Calculated properties

r2SCAN+U predicts that Y3VO5(OH)3 [P21/m] has a mean atomic spin moment of vanadium including its induced spin density of 1 Bohr magnetons.

r2SCAN meta-GGA gives Pd8Ga2Sn [C2/m] a colour parameter L* of 80, a CIE a* of 0.00, a CIE 1976 b* coordinate of 6 and a CIELAB chroma C* of 6.

r2SCAN+U shifted to the HSE06 gap predicts that KZrVF7 [Pnna] has a n (E ∥ a, λ = 589 nm) of 1.56, a refractive index nb at 589 nm of 1.56 and a refractive index at 589 nm for light polarized along c of 1.55.

r2SCAN+U gives NiP3O9 [Pbcm] a NN P–O separation of 1.48 Å and a NN Ni–O separation of 1.87 Å.

HSE06 hybrid DFT gives K3CuP2S7 [P21/c] a calculated minimum direct band gap of 3.48 eV and a calculated energy gap including spin-orbit interaction of 3.42 eV.

r2SCAN meta-GGA gives Tb2Mg [I4/mmm] an EFG tensor eigenvalue Vzz for Mg of -0.08 ×10²¹ V/m², an asymmetry parameter of the electric field gradient at Mg of 0.00, a magnitude of e²qQ/h at the Mg site of 0.401 MHz and a highest zero-field quadrupole resonance frequency of the Mg nuclei of 0.120 MHz.

r2SCAN meta-GGA predicts that Sr3InTi2O9 [P-3m1] has a V/N of 12.8 Å3/atom.

r2SCAN meta-GGA gives Mg5Rh2Ir [I4/mmm] an enthalpy of formation of -0.36 eV/atom.

r2SCAN meta-GGA predicts that YAlS3 [R-3] has a bulk/shear modulus ratio of 2.42, a longitudinal wave speed cL of 6.38 km/s, a transverse sound velocity of 3.29 km/s, a Debye-averaged speed of sound of 3.69 km/s, a Debye temperature of 397 K and a minimal lattice thermal conductivity (k_min) of 0.94 W m⁻¹ K⁻¹.

r2SCAN meta-GGA predicts that Ba2Ag4Ga3Ge [P-4m2] has an unscreened Drude plasma frequency ħω_p of 3.89 eV, a lowest of the three principal unscreened plasma energies of 2.57 eV, a lowest-energy plasmon of 10.58 eV, a −ε1/ε2 at 633 nm of 0.64, an opaque-surface solar absorptance α_sol of 34 % and a daylight transmission at 10 nm thickness of 29 %.

r2SCAN meta-GGA gives SrCa3Zn [Cm] an elastic constant C11 of 30.3 GPa, an elastic constant C12 of 13.8 GPa, an elastic constant C13 of 14.0 GPa, an elastic constant C22 of 31.6 GPa, an elastic constant C23 of 13.8 GPa and an elastic constant C33 of 28.7 GPa.

r2SCAN+rVV10 predicts that RbNa2I3 [Immm] has a NN Na–I separation of 3.07 Å and a NN Rb–I separation of 3.79 Å.

r2SCAN shifted to the HSE06 gap predicts that RbTcF8 [P4/nmm] has an index of refraction at 589 nm for light polarized perpendicular to the c-axis of 1.88 and a refractive index at 589 nm for light polarized along c of 1.84.

HSE06 hybrid DFT gives Ba2FeMoO6 [Immm] a calculated minimum direct band gap of 1.11 eV.

r2SCAN+rVV10 gives Bi2S3 [R-3c] an E(VB) − E(VB−1) of 0.24 eV.

r2SCAN+rVV10 predicts that C6H4MoN6O8Zn2 [I-42m] has a NN C–H separation of 1.08 Å, a NN O–N separation of 1.23 Å, a NN C–N separation of 1.34 Å, a NN Mo–O separation of 1.76 Å and a NN Zn–O separation of 1.96 Å.

r2SCAN+rVV10 predicts that SbF5 [I4/m] has a compression modulus of 32 GPa.

r2SCAN meta-GGA gives ZrCoAl3 [Pnma] an unscreened Drude plasma frequency ħω_p of 3.03 eV, a lowest of the three principal unscreened plasma energies of 2.05 eV, a lowest-energy plasmon of 16.97 eV, an opaque-surface solar absorptance α_sol of 48 %, a daylight transmission at 10 nm thickness of 27 % and a width of the photon-energy range with hyperbolic dispersion of 0.00 eV.

r2SCAN+rVV10 predicts that Na2SrBr2Cl2 [C2/m] has an EFG tensor eigenvalue Vzz for Cl of -3.30 ×10²¹ V/m², an asymmetry parameter of the electric field gradient at Cl of 0.11, a magnitude of e²qQ/h at the Cl site of 6.53 MHz and a highest zero-field quadrupole resonance frequency of the Cl nuclei of 3.27 MHz.

r2SCAN+rVV10 shifted to the HSE06 gap predicts that C15H11NO2S6 [P-1] has a principal refractive index at 589 nm (52° from a) of 1.80, a principal refractive index at 589 nm (41° from a) of 2.07 and a refractive index at 589 nm at 29° to the c axis of 2.30.

r2SCAN meta-GGA gives V6MnGa5 [Cmmm] a ρ × λ (worst axis) of 52.4 ×10⁻¹⁶ Ω m².

r2SCAN + SOC gives SnClF [Pnma] an energy separation of the spin-split valence bands of 0.00 meV, a spin-splitting parameter α of the valence band of 0.00 eV Å, a spin splitting of the conduction band of 0.00 meV and a coefficient α of the linear-in-k spin splitting in the conduction band of 0.00 eV Å.

r2SCAN+rVV10 shifted to the HSE06 gap predicts that (C4H8N10)Cl2·2H2O [P-1] has a refractive index n at 33° from [010] (λ = 589 nm) of 1.53, a principal refractive index at 589 nm (37° from a) of 1.82 and a refractive index at 589 nm at 25° to the c axis of 2.06.

r2SCAN+rVV10 gives Cs2Hg2SnCl4 [I4/mmm] a per-atom electron population of the occupied Cs(5p) states of 6.0, an occupied Cs 5p band center relative to the Fermi level of -8.89 eV, a per-atom electron population of the occupied Hg(5d) states of 10, an occupied Hg 5d band center relative to the Fermi level of -6.90 eV, a per-atom electron population of the occupied Sn(5s) states of 1.8 and an occupied Sn 5s band center relative to the Fermi level of -6.33 eV.